Simulation summary

Within PBEsol on HSE06 geometries, Mn on Ga's site next to interstitial F in wurtzite GaN in P63mc (charge +2, spin 1/2, about Cs symmetry, nucleus: Mn with 4 N at 1.56 to 1.90 Å, part of the defect and with the most spin) (remark: transition-metal guests' couplings missed their lab check; may be spin-contaminated; the orbital term is left out, and may be large) is found to have an isotropic ⁵⁵Mn hyperfine coupling a of -74.5 MHz and an axial ⁵⁵Mn hyperfine coupling b (A∥ = a + 2b) of -111 MHz.